Simulation summary

We ran r2SCAN meta-GGA on the (010) facet of Pb₄Cd₂S₃Se₃ (#12) (18.5 Å film) and found that its calculated band gap is 0.80 eV.
When the (110) facet of zinc-blende cadmium selenide (4.3 Å film) is calculated with DFT-LDA, the calculated band gap is 1.91 eV. When bulk CdSe (zincblende, F-43m) is measured, the band gap is 1.67 eV.
We ran HISS+SOC on the (112̄0) facet of BaGaGeH (#156) (6.5 Å film) and found that its calculated band gap is 0.53 eV.
When HfZrTi₆Ge₄ (#38) is calculated with MS-PBEl, the calculated band gap is 0.00 eV.
We ran DFT-LDA on Ag₄Zn₄AlGa₃Te₁₂ (#1) and found that its calculated band gap is 0.00 eV.
When Ag₄Ga₄TeSSe₆ (#1) is calculated with HSE12, the calculated band gap is 0.00 eV.
We ran HSE06 hybrid DFT on the (110) facet of Fe₂CoPt₂Ni (#99) (3.7 Å film) and found that its calculated band gap is 0.00 eV.
When BiVO4 (Pbcn) is calculated with optB88-vdW, the calculated band gap is 2.59 eV.
We ran r2SCAN+D3(BJ) on LiH₄AsCO₃ (#14) and found that its calculated band gap is 5.20 eV.
We ran HISS on the (001) facet of Co₈Au (#139) (3.5 Å film) and found that its calculated band gap is 0.00 eV.
We ran r2SCAN+D4+SOC on the (101̄0) facet of AuBi₂Sb (#166) (3.7 Å film) and found that its calculated band gap is 0.00 eV.
When the (112̄0) facet of CaAl2Si2-type BaMg₂As₂ (#164) (8.9 Å film) is calculated with HSE06 hybrid DFT, the calculated band gap is 1.90 eV.